First-principles data

| Crystal | Symmetry | System | Theory | Remark | Result |
|---|---|---|---|---|---|
| B₆Ba₇O₁₈Sn | R3̄, rhombohedral | (112̄0) facet, outermost layer a half layer of Ba₂O₂, subsurface Ba, from the bulk band edges | r2SCAN | - | ionization energy 3.79 eV |
| LiMo₂O₈Sb | C2/c, monoclinic | (101̄) facet, outermost layer 2 O, subsurface O | r2SCAN | - | scalar surface stress ½ Tr f (positive if tensile) -0.3 N/m |
| AgAsBa | P6₃/mmc, hexagonal | substitutional Ge impurity at the As site, optimal growth conditions for forming the defect | r²SCAN+rVV10 with HSE06 band edges | - | ΔE_f(q = 0) with the Fermi energy at the VBM 0.41 eV; ΔE_f(q = -1) with the Fermi energy at the VBM 0.41 eV |
| Ba4Ta2O9 | P63/m | Ti on Ta's site, in the growth that favours it most | r²SCAN with HSE06 band edges | - | ΔE_f(q = +1) with the Fermi energy at the VBM -0.05 eV; ΔE_f(q = 0) with the Fermi energy at the VBM 1.29 eV; ΔE_f(q = -1) with the Fermi energy at the VBM 2.83 eV |
| SrRuO3 | C2/m | (001) surface, ending in Sr over O | r2SCAN | - | surface energy per unit area 0.98 J/m^2 |
| barium orthothiophosphate (Ba₃P₂S₈) | P3̄m1, trigonal | (0001) facet, outermost layer Ba, subsurface 3 S, from the bulk band edges | HSE06 | - | ionization energy 4.68 eV |
| α-quartz silica | - | complex of a substitutional N impurity at the O site and a substitutional N impurity at the O site | HSE06 | the host may rearrange around N_O–N_O(0); N_O–N_O(0) may not be converged | pair binding energy for E_F = E_v + E_g/2 (isolated defects minus complex) 0.85 eV; pair binding energy for neutral defects (isolated defects minus complex) 1.15 eV |
| monocalcium aluminate-II | - | substitutional Si impurity at the Al site, Wyckoff position 4e at (0.23, 0.06, 0.37) | r²SCAN with HSE06 band edges | further charges may be stable | trap level E_t − E_v (+1/−1) 6.15 eV; trap depth E_c − E_t (+1/−1) 0.11 eV |
| beta-gallium oxide | C2/m, monoclinic | complex of an O interstitial and a substitutional F impurity at the O site | HSE06 | F_O–O_i(-1) has rearranged away from the named sites | pair binding energy for E_F = E_v + E_g/2 (isolated defects minus complex) 0.45 eV; pair binding energy for n-type limit, E_F = E_c (isolated defects minus complex) 2.85 eV |
| EuGe₂Ni₂ | I4/mmm, tetragonal | - | r2SCAN | - | volume per atom 16.9 Å3/atom |
| Ag2HgGeS4 | I-42m | Ag on Hg's site, in the growth that favours it most | r²SCAN with HSE06 band edges | - | formation energy ΔE_f with the Fermi level at the center of the bandgap 0.23 eV |
| AlPd₅Si | P4/mmm, tetragonal | (101) facet, outermost layer a half layer of Pd, subsurface Pd and Pd | r2SCAN | - | surface energy per unit area 1.58 J/m^2 |
| m-hafnium oxide | - | complex of the Cu interstitial and a substitutional C impurity at the O site | HSE06 | C_O–Cu_i(+7) may not be converged; the host may rearrange around C_O(+6); C_O(+6) may not be converged; a level of C_O–Cu_i may be missing | pair binding energy for C_O•••••• + Cuᵢ• -> (C_O–Cuᵢ)••••••• (isolated defects minus complex) -0.36 eV |
| UPdGa | P-62m | (10-10) surface, ending in Ga over Pd and, on the other side, ending in UPdGa over Ga | r2SCAN | - | average surface energy 1.35 J/m^2; average of the principal surface stresses (mean of both faces, tension positive) 0.7 N/m |
| wurtzite zinc oxide | - | substitutional Sb impurity at the Zn site | r²SCAN with HSE06 band edges | further charges may be stable | no. of unpaired electrons for defect charge +3 0.00; no. of unpaired electrons for defect charge +2 1; no. of unpaired electrons for defect charge +1 0.00 |
| barium hexafluoroarsenate (Ba(AsF₆)₂) | P1, triclinic | substitutional Ge impurity at the As site, Wyck. 1a, frac. coords. 0.9 0.67 0.74 | r²SCAN+rVV10 with HSE06 band edges | further charges may be stable | zero-phonon line for electron capture in charge state 0 5.48 eV; E_rel (e⁻ capture at q = 0) 2.73 eV; mean phonon energy of the q → q − 1 electron-capture transition with q = 0 52 meV; lower bound on the Huang–Rhys factor S for electron capture in charge state 0 52.2; classical electron capture barrier ΔE_b (initial charge 0) 0.69 eV; PL band maximum ħω_max for radiative capture of a CBM electron in charge state 0 2.75 eV |
| KBiS2 | R-3m | interstitial S | HSE06 | further charges may be stable | trap level E_t − E_v (+4/+2) 0.40 eV; trap depth E_c − E_t (+4/+2) 1.74 eV; trap level E_t − E_v (+2/0) 0.86 eV; trap depth E_c − E_t (+2/0) 1.28 eV |
| β-tin monosulfide | - | substitutional Cl impurity at the S site | HSE06 | By its imaginary polar vibration the perfect crystal would distort at 0 K, and these numbers are for the undistorted form | trap level E_t − E_v (+1/0) 0.57 eV; trap depth E_c − E_t (+1/0) 0.00 eV |
| AgCaP | P6̄2m, hexagonal | substitutional S impurity at the P site, Wyckoff position 2d (1/3, 2/3, 0.5), most favorable growth conditions for the defect | r²SCAN with HSE06 band edges | - | formation energy ΔE_f with the Fermi level at the center of the bandgap 1.52 eV |
| AgK₂O₉Sb₃ | Pn3̄, cubic | substitutional Si impurity at the Sb site | r²SCAN with HSE06 band edges | further charges may be stable | zero-phonon line for electron capture in charge state 0 1.32 eV; E_rel (e⁻ capture at q = 0) 0.94 eV; mean phonon energy of the q → q − 1 electron-capture transition with q = 0 56 meV; lower bound on the Huang–Rhys factor S for electron capture in charge state 0 16.8; classical electron capture barrier ΔE_b (initial charge 0) 0.04 eV |
| Hf₂InN | P6₃/mmc, hexagonal | (101̄1) facet, outermost layer a half layer of N, subsurface In | r2SCAN | - | scalar surface stress ½ Tr f (positive if tensile) 1.0 N/m |
| tristrontium tungstate (Sr₃WO₆) | R3̄, rhombohedral | Sr interstitial | r²SCAN with HSE06 band edges | further charges may be stable | trap level E_t − E_v (+2/+1) 3.42 eV; trap depth E_c − E_t (+2/+1) 1.32 eV |
| monoclinic zirconia | P2₁/c, monoclinic | complex of a substitutional N impurity at the O site and a substitutional Hf impurity at the Zr site | HSE06 | - | μ_spin(q = +4) 1 μB; μ_spin(q = +2) 1 μB; μ_spin(q = -1) 0 μB |
| AlCuSTe | I2₁2₁2₁, orthorhombic | (101) facet, outermost layer Cu, subsurface S, from the bulk band edges | HSE06 | - | electron affinity χ 3.85 eV |
| Ga₂LaRh₂Sc | P3̄m1, trigonal | (0001) facet, outermost layer La, subsurface Ga | r2SCAN | - | work function 3.01 eV |
| AgPS | Pnma, orthorhombic | - | r²SCAN with HSE06 band edges | - | p-type pinning level above the valence band edge -0.71 eV; E_C − E_F at the n-type dopability limit 0.07 eV |
| beta-lanthanum disulfide | - | substitutional O impurity at the S site, Wyckoff position 8d at (0.13, 0.57, 0.24) | r²SCAN with HSE06 band edges | - | trap level E_t − E_v (+1/0) 0.10 eV; trap depth E_c − E_t (+1/0) 1.21 eV |
| ordered CdSnAs₀.₅P₁.₅ | C2, monoclinic | small hole polaron | r²SCAN+rVV10 | no self-trapped carrier was found | E_trap 0.00 eV |
| CaSn₄Te₅ | I4/mmm, tetragonal | (110) facet, outermost layer CaSn₄Te₅, subsurface CaSn₄Te₅, from the bulk band edges | HSE06 | - | ionization energy 4.01 eV |
| La₂NiRh₂ | Cmce, orthorhombic | (001) facet, outermost layer a half layer of Ni, subsurface La | r2SCAN | - | out-of-plane displacement of outer nickel atoms (positive away from the slab centre) -0.88 Å |
| Al₆Ge₅ | R3̄c, rhombohedral | Alᵢ diffusion, path: the easiest | r²SCAN on a learned potential's paths | The barrier in all three directions came out 0.08 eV below that of the easiest path, which can't be so. The two calculations differ in their size corrections or in the hops that they took to DFT, and both are that unsure | activation barrier for hopping 0.33 eV |
| V5Se4 | C2/m | - | r2SCAN | - | volume per atom 18.4 Å3/atom |